According to LDA, the (110) surface of CdSbO2Cl [P21/m] (6.6 Å film) has a VBM depth below vacuum of 6.71 eV.